We ran r²SCAN on HSE06 geometries on interstitial Ga paired with N incorporated on the O sublattice (Ga_i–N_O) in β-Ga2O3 (C2/m) (charge +1, spin 1/2, on the O site with 3 Ga at a mean 1.87 Å, about Cs symmetry, nucleus: Ga with 4 O at 1.85 to 2.14 Å and 1 Ga at 2.52 Å, part of the defect, 2.52 Å from the atom with the most spin) (remark: this charge is never the stable one) and found that its C_Q(⁶⁹Ga) is -28.3 MHz and its net unpaired spin inside the atomic Voronoi polyhedron is 0.195 electrons.